amorphous alumina with a crystalline NbRu metal gate, with 2 interfacial O atoms per nm²
functional: r2SCAN meta-GGA
remark: a learned potential made the glass; this method failed its lab check
effective work function: 4.462 eV